Computed values

Within r2SCAN+U shifted to the HSE06 gap, monoclinic Ce4 Mn4 O11 [Pm] is found to have a n(0) of 2.34, an ε_∞ of 5.49, an index of refraction at 589 nm of 2.68, a long-wavelength birefringence of 0.309, a birefringence at a wavelength of 589 nm of 0.622 and a photon energy at which the direct absorption coefficient reaches 1 μm⁻¹ of 2.11 eV.

Within r2SCAN+U shifted to the HSE06 gap, rhombohedral Mg2 Mn3 O8 [R3m] is found to have a n(0) of 2.20, an ε_∞ of 4.84, an index of refraction at 589 nm of 2.31, a long-wavelength birefringence of 0.194, a birefringence at a wavelength of 589 nm of 0.226 and a V-number of 15.

GdO(OH) [P21/m] was studied in r2SCAN shifted to the HSE06 gap, where its n(0) equals 1.88, its ε_∞ equals 3.53, its index of refraction at 589 nm equals 1.91, its long-wavelength birefringence equals 0.050, its birefringence at a wavelength of 589 nm equals 0.053 and its V-number equals 47.

monoclinic Ba2 Li2 N4 U1 [C2/m] was studied in r2SCAN shifted to the HSE06 gap, where its n(0) equals 2.73, its ε_∞ equals 7.45, its index of refraction at 589 nm equals 3.16, its long-wavelength birefringence equals 0.178, its birefringence at a wavelength of 589 nm equals 0.451 and its photon energy at which the direct absorption coefficient reaches 1 μm⁻¹ equals 1.97 eV.

C8H6Cl2O2 [P-1] was studied in r2SCAN+rVV10 shifted to the HSE06 gap, where its n(0) equals 1.79, its ε_∞ equals 3.19, its index of refraction at 589 nm equals 1.83, its long-wavelength birefringence equals 0.407, its birefringence at a wavelength of 589 nm equals 0.455 and its V-number equals 24.

Within r2SCAN+rVV10 shifted to the HSE06 gap, monoclinic Ba2 Ca3 Sr1 Te6 [C2/m] is found to have a n(0) of 2.39, an ε_∞ of 5.73, an index of refraction at 589 nm of 2.59, a long-wavelength birefringence of 0.013, a birefringence at a wavelength of 589 nm of 0.023 and a photon energy at which the direct absorption coefficient reaches 1 μm⁻¹ of 2.98 eV.

Within r2SCAN+U shifted to the HSE06 gap, monoclinic Ni1 O8 Ta2 Zn2 [C2/c] is found to have a n(0) of 2.07, an ε_∞ of 4.27, an index of refraction at 589 nm of 2.11, a long-wavelength birefringence of 0.032, a birefringence at a wavelength of 589 nm of 0.032 and a V-number of 36.

monoclinic Cs2 F7 Rb1 Sn2 [C2/m] was studied in r2SCAN shifted to the HSE06 gap, where its n(0) equals 1.62, its ε_∞ equals 2.62, its index of refraction at 589 nm equals 1.65, its long-wavelength birefringence equals 0.035, its birefringence at a wavelength of 589 nm equals 0.043 and its V-number equals 25.